Formula; Symmetry; Case; Method; Remark; Result
bare Ru(0001); -; "reaction Ru(acac)2(CO)2 → Ru(acac)2(CO)* + CO* (Ru(acac)2(CO)2 = bis(acetylacetonato)dicarbonylruthenium) at a full inhibitor layer of (dimethylamino)trimethylsilane (bound by SiMe3(NMe2) → SiC5H14N* + ½ H2; 1.9 per nm²), less one molecule per cell,, 1.57 nm² cell, gas at 10 Pa"; transition-state theory on rev-vdW-DF2//r²SCAN+rVV10; "not checked against measurements; from a constrained structure, not a true saddle; the inhibitors move aside, over an unknown barrier; with estimated vibrations"; "log10 of the net rate per site in s⁻¹ at 150 °C, ignoring competing reactions 4.1; log10 of the net rate per site in s⁻¹ at 250 °C, ignoring competing reactions 4.1; log10 of the net rate per site in s⁻¹ at 350 °C, ignoring competing reactions 4.0"
GaCl⁺ formation via neutral loss of OH from GaCl(OH)⁺ in the gas phase; -; -; ωB97M-V//ωB97X-D3(BJ); not checked against measurements; fragmentation energy at 0 K 3.94 eV
m-ZrO2; -; missing zirconium atom next to a missing oxygen atom, charge -3, spin 1/2, on the O site with 3 Zr at a mean 2.09 Å, about C1 symmetry, nucleus: O with 4 Zr at 2.11 to 2.30 Å, 2.11 Å from the atom with the most spin; r²SCAN on HSE06 geometries; in a test radical the isotropic part was over 25% off the all-electron value; "isotropic ¹⁷O hyperfine constant A_iso -4.79 MHz; b(¹⁷O) in A∥ = a + 2b -1.87 MHz"
amorphous HfO2 with 6.7 OH/nm²; -; TiCl4 adsorbed, 1.19 nm² cell; r²SCAN+rVV10; "includes a surface proton's move; one patch of a glass that a learned potential made; the adsorbed molecule has a nearly broken bond"; "adsorption-induced dipole moment per cell, positive if its positive end points away from the surface -0.73 e Å; ΔE_ZPE of adsorption 0.07 eV; harmonic entropy change of adsorption, ΔS_ads(250 °C, 1 bar) -197 J/(mol K)"
gas-phase dissociative ionization e⁻ + Ti(vinyl)4 → Ti(vinyl)3⁺ + C2H3 + 2 e⁻; -; -; B2GP-PLYP-D3(BJ)//ωB97X-D3(BJ); not checked against measurements; minimum energy thermochemically required for the reaction at 0 K 8.79 eV
ZrCl4⁻ formation through loss of neutral NH3 in DEA to gaseous ZrCl4(NH3); -; -; B2GP-PLYP-D3(BJ)//ωB97X-D3(BJ); not checked against measurements; minimum energy thermochemically required for the reaction at 0 K -0.56 eV
electron-induced heterolytic cleavage FeOF2 → FeOF⁺ + F⁻ in the gas phase; -; -; r²SCAN-D4//ωB97X-D3(BJ); "not checked against measurements; a ground state's spin is unsure"; minimum energy thermochemically required for the reaction at 0 K 11.09 eV
EtNH2 adsorbed on amorphous Al2O3 with 7.2 OH per nm²; -; coverage 0.90 per nm², intact; r²SCAN+rVV10; "not checked against measurements; one small patch, and a learned potential made the glass; the surface is metastable, as it has a lower form"; adsorbate binding energy E_b (more negative = stronger binding) -1.48 eV
anatase (TiO2); -; cobalt hopping between interstitial positions, path: the lowest for long-range travel, charge +3; r²SCAN; "a rival form or path lies close; not checked against measurements"; migration volume (positive if pressure raises the barrier) 1.4 Å3
amorphous In-Zn oxide (In:Zn = 1:5); -; Zn atom (bonded to 5 O at 1.92 to 2.42 Å), defect-free, quenched sample 1; HSE06 on r²SCAN geometries; "such values missed their lab check; a learned potential made the glass"; ⁶⁷Zn NQCC (C_Q) 17.2 MHz
ordered Hf0.5Zr0.5O2; Pc, no. 7; platinum atom occupying a hafnium lattice site, net spin 1 μB at charge -1 and 0 μB at charge -2, in a metastable form at charge -1; r²SCAN + one-dimensional multiphonon theory with HSE06 coupling; such values missed their lab check badly, and real capture can be far faster; direct MPE electron capture cross section at room temperature (initial charge -1) 1.1e-23 cm²
C_1 on monolayer MoS2; -; -; PBEsol; "not checked against measurements; the adatom is metastable, as it's lower once it enters or rearranges the surface"; ΔE_ads from the free atom (negative = exothermic) -2.893 eV
β-Ga2O3; -; tantalum atom occupying a gallium lattice site, octahedral Ga site, charge +2, no free-carrier scattering, 1e20 defects/cm³; PBEsol (partly with r²SCAN force constants) + T-matrix and Boltzmann transport; the same calculation in r2SCAN missed its lab check on dopants that give free carriers; "average mass-only phonon-defect scattering rate at 1.5 THz 2.0 ns⁻¹; average mass-only phonon-defect scattering rate at 2 THz 12 ns⁻¹; average mass-only phonon-defect scattering rate at 3 THz 73 ns⁻¹; average mass-only phonon-defect scattering rate at 4 THz 48 ns⁻¹; average mass-only phonon-defect scattering rate at 6 THz 22 ns⁻¹"
Nb(CH3)* → Nb* + CH3* step on silicon-terminated NbSi2(10-12); -; -; RPBE//rev-vdW-DF2; "this method puts whole depositions too far uphill; the surface itself rearranges"; reaction energy at infinite separation of the adsorbed species 0.15 eV
O in place of one Nb atom in the top plane of the Nb(110) surface; -; O relaxes off the site; RPBE on rescaled rev-vdW-DF2 geometries; "the same calculation in rev-vdW-DF2 missed its lab check on pure metals; metastable, as the impurity lies lower away from the site"; "E_f(O_Nb) referenced to H2O(g) − H2(g) and solid Nb -0.75 eV; segregation energy relative to the equivalent site 4.6 Å below the surface (negative if this site is favored) -1.49 eV"
amorphous In-Ga-Zn oxide (In:Ga:Zn = 2:3:1); -; "O atom (neighbours Ga at 1.90 Å (which has 5 O), Ga at 2.01 Å (5 O), In at 2.17 Å (6 O), Ga at 2.19 Å (5 O); 2.4 Å from the defect) at an O vacancy (charge +2; the missing O was bonded to 1 In and 2 Ga; nearest metals In at 2.1 Å, Ga at 2.3 Å, Ga at 2.5 Å, Ga at 2.6 Å and Ga at 3.5 Å)"; r²SCAN; "not checked against measurements; a learned potential made the glass; without the cell's charged background, about 0.2 eV higher per unit of positive charge; with the core hole its sign may differ"; "initial-state contribution to the O 1s binding energy shift from the average over O atoms in the defect-free film 0.05 eV; change in the atom's initial-state O 1s binding energy on introducing the defect -0.58 eV"